Computed values

r2SCAN run on SrLa5Ag6 (Cmmm, #65) finished: width of hyperbolic range = 0.00 eV, mean interband ε2 from 800 to 2500 nm = 24
r2SCAN+rVV10 run on La6CP2Se3 (C2/m) finished: width of hyperbolic range = 0.00 eV, mean interband ε2 from 800 to 2500 nm = 2.6
r2SCAN run on Ca6Au5P (Cmmm) finished: width of hyperbolic range = 0.00 eV, mean interband ε2 from 800 to 2500 nm = 26
r2SCAN run on Sr3Au3Sn2 (Cmcm) finished: width of hyperbolic range = 0.00 eV, mean interband ε2 from 800 to 2500 nm = 24
r2SCAN run on Sr3CaMg2 (P4/mmm) finished: width of hyperbolic range = 0.00 eV, mean interband ε2 from 800 to 2500 nm = 23
r2SCAN run on Y8Zn2In (C2/m, #12) finished: width of hyperbolic range = 0.00 eV, mean interband ε2 from 800 to 2500 nm = 34
r2SCAN run on ScAuGa (P-6m2) finished: width of hyperbolic range = 0.00 eV, mean interband ε2 from 800 to 2500 nm = 27
r2SCAN run on SrCu6Si4 (P-6m2, #187) finished: width of hyperbolic range = 0.00 eV, mean interband ε2 from 800 to 2500 nm = 49
r2SCAN run on Ta3NbC (C2/m, #12) finished: width of hyperbolic range = 0.00 eV, mean interband ε2 from 800 to 2500 nm = 34
r2SCAN run on LaYPdCu (Amm2, #38) finished: width of hyperbolic range = 0.00 eV, mean interband ε2 from 800 to 2500 nm = 38
r2SCAN run on Zr3Cu4Ga2 (C2/m, #12) finished: width of hyperbolic range = 0.00 eV, mean interband ε2 from 800 to 2500 nm = 39
r2SCAN run on TaNi6Zn5 (Cmmm, #65) finished: width of hyperbolic range = 0.00 eV, mean interband ε2 from 800 to 2500 nm = 34
r2SCAN run on LaMg2Pd (Cmcm, #63) finished: width of hyperbolic range = 0.00 eV, mean interband ε2 from 800 to 2500 nm = 36
r2SCAN run on Ca2LaZn2Ga2 (R-3m) finished: width of hyperbolic range = 0.00 eV, mean interband ε2 from 800 to 2500 nm = 30
r2SCAN run on Mg4Pt3Ag (R-3m, #166) finished: width of hyperbolic range = 0.00 eV, mean interband ε2 from 800 to 2500 nm = 43
r2SCAN run on YZnGa3 (C2, #5) finished: width of hyperbolic range = 0.00 eV, mean interband ε2 from 800 to 2500 nm = 48
r2SCAN run on YRuAl (Pbcm) finished: width of hyperbolic range = 0.00 eV, mean interband ε2 from 800 to 2500 nm = 34
r2SCAN run on HfCuAl (Imma, #74) finished: width of hyperbolic range = 0.00 eV, mean interband ε2 from 800 to 2500 nm = 41
r2SCAN run on Ca2Ag2Ge (C2/m, #12) finished: width of hyperbolic range = 0.00 eV, mean interband ε2 from 800 to 2500 nm = 25
r2SCAN run on LaScS2 (R-3m, #166) finished: width of hyperbolic range = 0.00 eV, mean interband ε2 from 800 to 2500 nm = 13
r2SCAN run on Zr2NiN (Cmcm) finished: width of hyperbolic range = 0.00 eV, mean interband ε2 from 800 to 2500 nm = 30
r2SCAN run on Ti6PdAs2 (P-62m, #189) finished: width of hyperbolic range = 0.00 eV, mean interband ε2 from 800 to 2500 nm = 41
r2SCAN run on Sr3Al11 (Immm, #71) finished: width of hyperbolic range = 0.00 eV, mean interband ε2 from 800 to 2500 nm = 44
r2SCAN+rVV10 run on TiNbS4 (C2/m, #12) finished: width of hyperbolic range = 0.26 eV, mean interband ε2 from 800 to 2500 nm = 8.0